DFT results

Calculations on SnK2As2 (No. 72) with DFT-r2SCAN yield a net moment of 0.00 μB/atom.
With DFT-r2SCAN, we obtain for FeNiKF6 (No. 131) a net moment of 0.00 μB/atom.
With DFT-r2SCAN, we obtain for InCuSe2 (No. 156) a net moment of 0.00 μB/atom.
Calculations on VMnO4 (No. 109) with r2SCAN+U yield a net moment of 0.67 μB/atom.
Calculations on TcSr2O4 (No. 139) with DFT-r2SCAN yield a net moment of 0.00 μB/atom.
Calculations on HgPt4Gd (No. 216) with DFT-r2SCAN (remark: the magnetic order is undecided) yield a net moment of 1.16 μB/atom.
With DFT-HSE06, we obtain for TaLi3O4 (No. 13) a net moment of 0.00 μB/atom.
Calculations on LiMgPdSn-type AlCrVZr with r2SCAN+rVV10 yield a net moment of 0.00 μB/atom.
Calculations on CsNiBr3 (P63/mmc) with DFT-r2SCAN yield a net moment of 0.00 μB/atom.
With DFT-PBE, we obtain for Be2Zr (No. 227) a net moment of 0.00 μB/atom.
Calculations on KO2 (C2/c) with DFT-r2SCAN (remark: the magnetic order is undecided) yield a net moment of 0.00 μB/atom.
Calculations on Mo3Li4O8 (No. 8) with DFT-r2SCAN yield a net moment of 0.00 μB/atom.
Calculations on Ti2Zr3CSb3 (No. 193) with DFT-r2SCAN yield a net moment of 0.00 μB/atom.
With DFT-r2SCAN, we obtain for LiB3C (No. 127) a net moment of 0.00 μB/atom.
With DFT-r2SCAN, we obtain for Y2MgPd2 (P4/mbm) a net moment of 0.00 μB/atom.
Calculations on Al4CoZnO8 (No. 216) with r2SCAN+U yield a net moment of 0.00 μB/atom.
With DFT-r2SCAN, we obtain for ZrMnPt2 (Fm-3m) (remark: the magnetic order is undecided) a net moment of 0.00 μB/atom.
Calculations on Ti2Fe2Sr4O11 (No. 9) with DFT-r2SCAN yield a net moment of 0.00 μB/atom.
Calculations on Tc2MoN2 (No. 160) with DFT-r2SCAN yield a net moment of 0.00 μB/atom.
Calculations on BeLiBO3 (No. 4) with DFT-r2SCAN yield a net moment of 0.00 μB/atom.
With DFT-r2SCAN, we obtain for Ni6Ge2As (No. 189) a net moment of 0.00 μB/atom.
Calculations on HgTl2O2 (No. 58) with r2SCAN+rVV10 yield a net moment of 0.00 μB/atom.
Calculations on rock-salt MnO with r2SCAN+U+rVV10 yield a net moment of 0.00 μB/atom.
With r2SCAN+rVV10, we obtain for Bi (No. 57) a net moment of 0.00 μB/atom.